formula	space group	system	functional	remark	calculated smallest direct gap [eV]	experimental value
Cu3NbSe2S2	Cmm2	+1% biaxial strain in the (001) plane	GLLB-SC	-	2.895	-
Mo2W2S3Se5	P3m1, #156	-	DFT-LDA	-	1.250	-
ZrHfPb2O6	P4/mmm, #123	at 16 GPa	HSE06@PBE	-	3.498	-
paraguanajuatite (bismuth triselenide)	-	-	r2SCAN+D3(BJ)	-	0.403	band gap 0.3 eV (rhombohedral, single crystal)
WMoO6	P4mm	+2% biaxial strain in the (001) plane, other dimensions held	SCAN	-	0.457	-
BiSbS3	Pnma, #62	-	HSE06@PBE	-	1.740	-
LaAgO2	R-3m, #166	-	GGA-PBEsol	-	2.643	-
titania	P3221, #154	+0.8% biaxial strain in the (0001) plane	PBE0	-	5.689	unstrained TiO2 (anatase, I41/amd): smallest direct gap 3.5 eV
Ag2InGaO4	C2/m	-	HSEsol	-	2.154	-
antifluorite Li2Te	Fm-3m	-	r2SCAN+D3(BJ)	-	3.910	-
tetragonal hafnium dioxide	-	-1.5% uniaxial strain along [100]	GW (G0W0 from LDA)	-	6.455	unstrained HfO2 (phase not stated): smallest direct gap 5.9 eV
ordered Al0.25In0.75As	P-43m, #215	-	HSE06@PBE	-	0.831	-
NbTaLi2O6	Pmm2, #25	-	DFT-LDA	-	1.811	-
WMoSe2Te2	P-6m2, #187	-	rev-vdW-DF2	-	0.453	-
InGa2Al3As6	Cm	-	B3LYP	-	2.008	-
indium digermanate	Fd-3m, #227	+2% biaxial strain in the (001) plane	PBE0@PBE	-	3.390	unstrained In2Ge2O7 (C2/m): band gap 4.43 eV
ordered Ge0.5Si0.5O2	F-43m, #216	-	r²SCAN	-	5.065	-
LuCsC2O6	C2/c, #15	at 10 GPa	MS2	-	5.093	-
Ti3SrBa2O9	P4/mmm, #123	-	B3LYP	-	3.733	-
GeBi3SbS7	P3m1	-	r2SCAN+rVV10	-	0.732	-
HgZnMg2STe3	Pmm2, #25	-1% biaxial strain in the (001) plane	HSE06@PBE	-	1.396	-
t-tellurium	-	-	optB86b-vdW	doubtful: the gap is so narrow that the bands may be crossed or inverted	0.038	band gap 0.33 eV (298 K)
Te2As2S	C2/m, #12	+2.4% biaxial strain in the (100) plane	PBE0@PBE	doubtful: the step to a band edge, which was taken from another method's bands, may not hold here	1.261	-
LuAlO3	I4/mcm	-	WC	-	3.953	-